Simulation summary

Compound	Space group	System	Functional	Volume [Å³/atom]
Ba2 Nb1 O6 Ta1	P4/mmm, tetragonal	-	N12	13.4
anti-CdI2-type dititanium monoxide	-	-1% uniaxial deformation along [1-100]	MS0	12.1
Nb2Ru3Co	R-3m	-	PBEsol	14.5
Br2 La2 Si1	P-3m1, trigonal	-	vdW-DF-C09	31.6
Al1 Pt1 Zr1	P-62m, hexagonal	-1% uniaxial deformation along [1-100]	CHGNet 0.3.0 (machine-learned potential)	18.0
C1 In5 N4	I4/m, tetragonal	+2.25% (110) biaxial strain	CHGNet 0.3.0 (machine-learned potential)	14.0
Ag1 Al3 Pr1	I4mm, tetragonal	-	HSEsol	20.1
Ag1 Ca4 Pt1	C2/c, monoclinic	-	r²SCAN	30.0
Ca1 Zn1	Pm-3m, cubic	-	mBEEF	25.3
In1 Sr1	P6_3/mmc, hexagonal	-	r2SCAN+D3(BJ)-ATM	41.0
ordered Ta0.25Nb0.75Fe2	R3m, rhombohedral	non-spin-polarized	rVV10	13.0
Ba1 Cd2	Imma, orthorhombic	-	r2SCAN+rVV10	31.0
Ge1 P4 Sn1 Tl2	Fmm2, orthorhombic	-	rMS-RPBEl	25.6
Ag3 O1 P1 S3	Cm, monoclinic	-	MACE-MPA-0 (machine-learned potential)	21.2
Re1 Se2 Te4 W2	P3m1, trigonal	-	r2SCAN+rVV10	24.9
TaCo5	C2/m	-	r²SCAN	11.8